Simulation summary

Compound  Space group  Functional  Result
Gd3Ni6Si2  Im-3m, cubic  r²SCAN  electrons per atom (filled shells, Si 3p) 3.1; band centre from the Fermi level (filled shells, Si 3p) -3.67 eV
K3AgNi2F9  C2/m, monoclinic  r2SCAN+U  electrons per atom (filled shells, K 3p) 6.0; band centre from the valence band top (filled shells, K 3p) -11.33 eV; electrons per atom (filled shells, Ag 4d) 9.4; band centre from the valence band top (filled shells, Ag 4d) -2.44 eV; electrons per atom (filled shells, Ni 3d) 8.1; band centre from the valence band top (filled shells, Ni 3d) -2.15 eV
ZrNbIn2  P4/mmm, tetragonal  r²SCAN  electrons per atom (filled shells, Zr 4d) 3.1; band centre from the Fermi level (filled shells, Zr 4d) -1.84 eV; electrons per atom (filled shells, Nb 4d) 4.3; band centre from the Fermi level (filled shells, Nb 4d) -1.69 eV; electrons per atom (filled shells, In 5s) 1.0; band centre from the Fermi level (filled shells, In 5s) -6.44 eV
K2Ga2As2O  C2/m  r²SCAN  electrons per atom (filled shells, As 4s) 1.6; band centre from the valence band top (filled shells, As 4s) -9.87 eV; electrons per atom (filled shells, As 4p) 3.9; band centre from the valence band top (filled shells, As 4p) -1.93 eV; electrons per atom (filled shells, O 2p) 5.1; band centre from the valence band top (filled shells, O 2p) -3.61 eV
Pr2MgPdO6  P2_1/c, monoclinic  r²SCAN  electrons per atom (filled shells, Pr 5d) 1.2; band centre from the valence band top (filled shells, Pr 5d) -2.78 eV; electrons per atom (filled shells, Pd 4d) 7.8; band centre from the valence band top (filled shells, Pd 4d) -3.70 eV; electrons per atom (filled shells, O 2p) 5.0; band centre from the valence band top (filled shells, O 2p) -2.34 eV
LiY2TaO6  R3, rhombohedral  r²SCAN  electrons per atom (filled shells, Y 4d) 1.2; band centre from the valence band top (filled shells, Y 4d) -2.29 eV; electrons per atom (filled shells, Ta 5d) 2.3; band centre from the valence band top (filled shells, Ta 5d) -3.19 eV; electrons per atom (filled shells, O 2p) 5.0; band centre from the valence band top (filled shells, O 2p) -1.63 eV
BaAg2GeSeS3  Cm, monoclinic  r2SCAN+rVV10  electrons per atom (filled shells, Ge 4p) 2.2; electrons per atom (filled shells, Se 4p) 4.8; band centre from the valence band top (filled shells, Se 4p) -3.23 eV; electrons per atom (filled shells, S 3p) 4.9; band centre from the valence band top (filled shells, S 3p) -3.59 eV
Sc2ZrGa3  Cmmm  r²SCAN  electrons per atom (filled shells, Ga 4p) 2.3; band centre from the Fermi level (filled shells, Ga 4p) -2.95 eV
Sc4Pt3Ge  R-3m  r²SCAN  electrons per atom (filled shells, Ge 4p) 3.3; band centre from the Fermi level (filled shells, Ge 4p) -3.19 eV
SrMgIn2Ga  I-4m2, tetragonal  r²SCAN  electrons per atom (filled shells, In 5s) 1.2; band centre from the Fermi level (filled shells, In 5s) -6.01 eV; electrons per atom (filled shells, In 5p) 2.8; band centre from the Fermi level (filled shells, In 5p) -2.40 eV; electrons per atom (filled shells, Ga 4s) 1.2; band centre from the Fermi level (filled shells, Ga 4s) -6.46 eV
CuScW2O8  P-1  r²SCAN  electrons per atom (filled shells, Cu 3d) 9.6; band centre from the valence band top (filled shells, Cu 3d) -0.90 eV; electrons per atom (filled shells, Sc 3d) 1.1; band centre from the valence band top (filled shells, Sc 3d) -5.51 eV; electrons per atom (filled shells, W 5d) 3.1; band centre from the valence band top (filled shells, W 5d) -6.60 eV
Rb2TlAgCl6  P2_1/c, monoclinic  r2SCAN+rVV10  electrons per atom (filled shells, Rb 4p) 6.0; band centre from the valence band top (filled shells, Rb 4p) -9.54 eV; electrons per atom (filled shells, Tl 6s) 1.1; band centre from the valence band top (filled shells, Tl 6s) -6.52 eV; electrons per atom (filled shells, Tl 6p) 1.3; electrons per atom (filled shells, Ag 4d) 9.8
V3Cr3Si2  Pmm2, orthorhombic  r²SCAN  electrons per atom (filled shells, V 3d) 4.0; band centre from the Fermi level (filled shells, V 3d) -1.95 eV; electrons per atom (filled shells, Cr 3d) 5.3; band centre from the Fermi level (filled shells, Cr 3d) -2.06 eV; electrons per atom (filled shells, Si 3p) 3.1; band centre from the Fermi level (filled shells, Si 3p) -3.98 eV
K3TbSi3O8(OH)2  Pnma  r²SCAN  electrons per atom (filled shells, K 3p) 6.0; band centre from the valence band top (filled shells, K 3p) -11.37 eV; electrons per atom (filled shells, Tb 5d) 1.2; band centre from the valence band top (filled shells, Tb 5d) -2.26 eV; electrons per atom (filled shells, H 1s) 0.4; band centre from the valence band top (filled shells, H 1s) -6.19 eV
C4H2Cl2N4O3  P2_1/c, monoclinic  r2SCAN+rVV10  electrons per atom (filled shells, C 2p) 2.4; band centre from the valence band top (filled shells, C 2p) -5.88 eV; electrons per atom (filled shells, H 1s) 0.3; band centre from the valence band top (filled shells, H 1s) -7.57 eV; electrons per atom (filled shells, O 2p) 4.3; band centre from the valence band top (filled shells, O 2p) -4.92 eV
C12H14Cl2N2O2  C2/c, monoclinic  r2SCAN+rVV10  electrons per atom (filled shells, C 2p) 2.7; band centre from the valence band top (filled shells, C 2p) -4.80 eV; electrons per atom (filled shells, H 1s) 0.7; band centre from the valence band top (filled shells, H 1s) -5.72 eV; electrons per atom (filled shells, O 2p) 4.7; band centre from the valence band top (filled shells, O 2p) -2.89 eV